Calculated properties

[PBEsol] WReO6 (P4/mmm): compression modulus = 252 GPa
[r2SCAN] InAl₂As₃ (P3m1): compression modulus = 69 GPa